With r²SCAN+rVV10, we obtain for SrCl2·2H2O (C2/c) a band gap pressure coefficient of 151 meV/GPa, a calculated change in band gap per unit volumetric strain of -4.82 eV, a calculated slope of the minimum direct gap vs. ln(V/V_0) of -4.82 eV and a B of 32.0 GPa.

With DFT (r2SCAN), we obtain for RbInW2O8 (P-3m1) a band gap pressure coefficient of 23.0 meV/GPa, a calculated change in band gap per unit volumetric strain of -0.61 eV, a calculated slope of the minimum direct gap vs. ln(V/V_0) of -0.85 eV and a B of 26.6 GPa.

With r²SCAN+rVV10, we obtain for Rb3LaY2Te6 (C2/m) a band gap pressure coefficient of -75.7 meV/GPa, a calculated change in band gap per unit volumetric strain of 2.31 eV, a calculated slope of the minimum direct gap vs. ln(V/V_0) of 0.98 eV and a B of 30.5 GPa.

With DFT (r2SCAN), we obtain for Ag6(TeO6)(O2) (R-3) a band gap pressure coefficient of -58.4 meV/GPa, a calculated change in band gap per unit volumetric strain of 2.60 eV, a calculated slope of the minimum direct gap vs. ln(V/V_0) of 2.66 eV, a log-log slope of magnetic moment versus volume of 1.42 and a B of 44.5 GPa.